## C$_{2}$H$_{6}$O$_{6}$P$_{2}$Pu in P2$_{1}$/c, no. 14
r2SCAN+rVV10 results
average Bader volume per Pu atom: 16.4 Å^3
average Bader volume per H atom: 6.7 Å^3
average Bader volume per C atom: 12.7 Å^3
average Bader volume per P atom: 3.4 Å^3
average Bader volume per O atom: 17.5 Å^3

## AuPtPd$_{2}$ in P4/mmm, no. 123
r²SCAN results
magnetisation μ$_{0M}$: 0.18 T
DOS spin polarization at E$_{F}$: -52 %

## SnON in C2/m, no. 12
HSE06 results
computed VBM–CBM gap: 2.99 eV

## V3SbO9 in Cc
r²SCAN results
electron DOS mass m$_{de}$: 1.9 m_0
N$_{c}$ at 300 K: 6.7e+19 cm^-3
energy of the next conduction band above the lowest one: 0.15 eV
m$_{h}$: 8.6 m_0
hole density-of-states effective mass: 11 m_0
effective density of states for holes at T = 300 K: 9.1e+20 cm^-3

## Bi$_{3}$Au in P2$_{1}$/m, no. 11
r2SCAN+rVV10 results
bulk modulus: 52 GPa

## Tc$_{4}$Si$_{7}$ in P$\bar{4}$c2, no. 116
r2SCAN shifted to the HSE06 gap results
n$_{⊥c}$ (λ = 589 nm): 5.65
index of refraction along c at a wavelength of 589 nm: 6.14

## Sn$_{2}$Sc$_{6}$C in Fm$\bar{3}$m, no. 225
r²SCAN results
ħω_p (intraband, unscreened): 2.53 eV
lowest plasmon frequency: 14.29 eV
absorptance averaged over the solar spectrum in the opaque limit: 56 %
visible light transmission (VLT) through a 10 nm film: 32 %
average imaginary part of the interband relative permittivity (800–2500 nm): 19

## Ba2ZnRuO6 in Fm-3m
r²SCAN results
frequency of the uppermost O NQR line: 1.36 MHz

## MnTl$_{2}$Cs$_{2}$Cl$_{6}$ in C2/m, no. 12
r2SCAN+U+rVV10 results
average electron effective mass: 0.86 m_0

## Ag7In2Sn2 in C2/m
r²SCAN results
absorptive part of the interband relative permittivity at 0.5 eV: 118
absorptive part of the interband relative permittivity at 0.75 eV: 76
absorptive part of the interband relative permittivity at 1 eV: 53
absorptive part of the interband relative permittivity at 1.25 eV: 38
absorptive part of the interband relative permittivity at 1.5 eV: 28
absorptive part of the interband relative permittivity at 2 eV: 19

## TiZnAs$_{2}$O$_{6}$ in Cm, no. 8
r2SCAN+SOC results
r²SCAN bandgap including SOC: 3.13 eV

## Pt$_{2}$YCaP$_{2}$ in P$\bar{3}$m1, no. 164
r²SCAN results
product of resistivity and electron mean free path along the least favourable axis: 881 ×10⁻¹⁶ Ω m²